Calculated properties

* a P vacancy near the interface of pseudomorphic In0.5Ga0.5As on InP(001), 2.3 Å into the InP from interface 1, at a site bonded to 4 In: hybrid DFT (HSE06) (remark: one site in one model; one charge is only metastable; this method missed its lab check) E(+3/+2) − EV, with EV of In0.5Ga0.5As -0.01 eV, energy from the +3/+2 defect transition level up to the In0.5Ga0.5As CBM 0.52 eV, E(+3/+2) − EV, with EV of InP 0.45 eV, energy from the +3/+2 defect transition level up to the InP CBM 0.87 eV, E(+3/+1) − EV, with EV of In0.5Ga0.5As -0.24 eV, energy from the +3/+1 defect transition level up to the In0.5Ga0.5As CBM 0.76 eV